First-principles data

CrPtO2 (C2/m) by PBE -> largest local spin magnetic moment μ_spin 2.595 μB
sodium manganese oxide (Na2MnO3) (C2/m) by LDA (remark: not the ground state) -> largest local spin magnetic moment μ_spin 2.705 μB
NaLi3Mn2F12 (P-3) by r2SCAN -> largest local spin magnetic moment μ_spin 2.820 μB
manganese telluride (MnTe) (R-3m) by r2SCAN -> largest local spin magnetic moment μ_spin 4.407 μB; vs experimental value: MnTe (NiAs type, P63/mmc): ordered moment = 5 μB (for Mn)